{"formula": "SiGe", "sg": "F-43m", "case": "recoiling Ge atom, bonded to 4 Si, 144-atom cell at 0 K, kicked along [0.75 0.4 1], 54° from pointing at a bonded neighbour, on a line that passes 1.3 Å from the Ge atom 3.7 Å ahead", "xc": "r²SCAN molecular dynamics", "max. KE of any other atom (E_PKA = 20.6 eV) [eV]": 1.8, "max. KE of any other atom (E_PKA = 22.6 eV) [eV]": 2.1, "max. KE of any other atom (E_PKA = 24.8 eV) [eV]": 2.4}
{"formula": "alumina (Al₂O₃)", "case": "Al primary knock-on atom (PKA), corundum lattice, 190-atom box at 0 K, struck atom with 6 bonds to O, knock-on direction tilted roughly 3° from [112̄0], 29° from heading straight at a bonded atom, Al atom 4.8 Å ahead lying 0.2 Å off the initial line of flight", "xc": "r²SCAN molecular dynamics", "max. KE of any other atom (E_PKA = 11.9 eV) [eV]": 2.9, "max. KE of any other atom (E_PKA = 17.2 eV) [eV]": 4.3, "max. KE of any other atom (E_PKA = 20.6 eV) [eV]": 5.2, "max. KE of any other atom (E_PKA = 24.8 eV) [eV]": 6.1, "max. KE of any other atom (E_PKA = 29.7 eV) [eV]": 7.3, "max. KE of any other atom (E_PKA = 35.7 eV) [eV]": 8.6}
{"formula": "silicon nitride (Si₃N₄)", "case": "Si primary knock-on atom (PKA), 182-atom β-Si₃N₄-type supercell at 0 K, struck atom bound to 4 nitrogen atoms, momentum transferred roughly 3° off the [101̄0] direction and 51° off the direction of a bonded atom, along a line passing 1.1 Å from the silicon atom 2.8 Å further on", "xc": "r²SCAN molecular dynamics", "max. KE of any other atom (E_PKA = 11.9 eV) [eV]": 1.1, "max. KE of any other atom (E_PKA = 14.3 eV) [eV]": 1.7, "max. KE of any other atom (E_PKA = 17.2 eV) [eV]": 2.6, "max. KE of any other atom (E_PKA = 20.6 eV) [eV]": 2.5, "max. KE of any other atom (E_PKA = 24.8 eV) [eV]": 3.4, "max. KE of any other atom (E_PKA = 29.7 eV) [eV]": 4.3}
{"formula": "magnesium oxide (MgO)", "sg": "#225", "case": "O primary knock-on atom (PKA), PKA bonded to 6 Mg, 184-atom supercell, T = 0 K, recoil about 3° off [100] and 3° from the direction to a bonded neighbor, impact parameter 0.1 Å with the Mg atom 2.1 Å ahead", "xc": "r²SCAN molecular dynamics", "max. KE of any other atom (E_PKA = 88.7 eV) [eV]": 65.9, "max. KE of any other atom (E_PKA = 97.2 eV) [eV]": 72.6, "max. KE of any other atom (E_PKA = 106 eV) [eV]": 79.1}
{"formula": "HfO2", "case": "recoiling Hf atom, monoclinic baddeleyite structure, axes a < b < c, β = 99°, bonded to 7 O, 192-atom cell at 0 K, kicked along [1 0.27 -0.19], 39° from pointing at a bonded neighbour, on a line that passes 0.9 Å from the O atom 4.3 Å ahead", "xc": "r²SCAN molecular dynamics", "remark": "may be off, as a trajectory didn't conserve energy well", "max. KE of any other atom (E_PKA = 10.9 eV) [eV]": 0.6, "max. KE of any other atom (E_PKA = 11.9 eV) [eV]": 0.7}
{"formula": "carbon (C)", "sg": "#227", "case": "C primary knock-on atom (PKA), PKA bonded to 4 C, 184-atom supercell, T = 0 K, recoil about 3° off [110] and 37° from the direction to a bonded neighbor, impact parameter 0.1 Å with the C atom 2.5 Å ahead", "xc": "r²SCAN molecular dynamics", "max. KE of any other atom (E_PKA = 11.9 eV) [eV]": 1.8, "max. KE of any other atom (E_PKA = 17.2 eV) [eV]": 2.4, "max. KE of any other atom (E_PKA = 20.6 eV) [eV]": 2.7, "max. KE of any other atom (E_PKA = 24.8 eV) [eV]": 3.2, "max. KE of any other atom (E_PKA = 29.7 eV) [eV]": 4.2, "max. KE of any other atom (E_PKA = 35.7 eV) [eV]": 3.9}
{"formula": "silica (SiO₂)", "case": "O primary knock-on atom (PKA), α-quartz type, 2-fold Si coordination, 180 atoms per supercell, 0 K, knock-on about 3° off [0001], at 68° to the vector to a bonded atom, aimed 1.2 Å wide of the O atom 3.0 Å downrange", "xc": "r²SCAN molecular dynamics", "max. KE of any other atom (E_PKA = 11.9 eV) [eV]": 1.3, "max. KE of any other atom (E_PKA = 13.1 eV) [eV]": 1.6, "max. KE of any other atom (E_PKA = 14.3 eV) [eV]": 0.9}
{"formula": "Si", "sg": "Fd-3m", "case": "recoiling Si atom, bonded to 4 Si, 144-atom cell at 0 K, kicked along [-0.6 1 -0.49], 18° from pointing at a bonded neighbour, on a line that passes 0.7 Å from the Si atom 2.2 Å ahead", "xc": "r²SCAN molecular dynamics", "max. KE of any other atom (E_PKA = 6.91 eV) [eV]": 3.6, "max. KE of any other atom (E_PKA = 8.29 eV) [eV]": 4.3, "max. KE of any other atom (E_PKA = 9.95 eV) [eV]": 5.2, "max. KE of any other atom (E_PKA = 11.9 eV) [eV]": 6.4, "max. KE of any other atom (E_PKA = 13.1 eV) [eV]": 7.1, "max. KE of any other atom (E_PKA = 14.3 eV) [eV]": 7.8}